Crystal & Case & Theory & Remark & ¹⁷O quadrupole coupling constant (C_Q) [MHz] \\
\hline
InGaZnO$_{4}$ in a low-density amorphous state at 5.53 g/cm³ & O atom (bonded to 2 In and 1 Ga; 3.13 Å from the defect) at an O vacancy holding two H (charge +2; as one H on metal and a hydroxyl; the missing O was bonded to 2 In and 2 Zn; nearest metals In at 1.9 Å, In at 2.1 Å, Zn at 2.4 Å, Zn at 3.1 Å and Ga at 3.6 Å) & HSE06 on r2SCAN geometries & such values missed their lab check; a learned potential made the glass & 5.53 \\